PBE run on Cs2SnI3Cl3 (Fmm2, #42) finished: energy of mixing from Cs2SnI6 and Cs2SnCl6 in the Fm-3m structure = 18.31 meV/atom